Formula	System	Theory	Remark	O Bader charge (ground state) [e]	Bader charge of O with the core hole (hole charge included) [e]
clean rutile TiO2(110)	surface O atom (bonded to H and 2 Ti; donating an H bond to N; level with the adsorbate-free surface's top heavy atom) beside the adsorbed product of the step N2H4 → NHNH2* + H* (N2H4 dissociates at a bond to H), 0.87 nm⁻² coverage	r²SCAN on r²SCAN+rVV10 geometries	the product may have lower forms	-1.27	-0.81